Computed values

When SnSe2 (CdI2 type, P-3m1) is measured, the smallest direct gap is 1.97 eV (single crystal, 77 K, allowed direct transitions, optical absorption edge). Within HSE, the tin selenide SnSe2 in Fd-3m is found to have a calculated least direct gap of 1.22 eV. Ag2 Ca1 Ge1 S4 in P-42m was studied in HSE, where its calculated least direct gap equals 2.04 eV. Within r2SCANh, Rb2 S4 Te1 in P2_1/c is found to have a calculated least direct gap of 2.66 eV, a calculated band gap with spin-orbit coupling of 2.51 eV, a density of 3.01 g/cm³ and an energy above competing phases of 64 meV/atom. Within HSE, Ag2Ga2SeS3 in C2 is found to have a calculated least direct gap of 2.07 eV. Within HSE, O1 Se1 Zn2 in I-42d is found to have a calculated least direct gap of 1.76 eV, a density of 5.63 g/cm³ and an energy above competing phases of 110 meV/atom.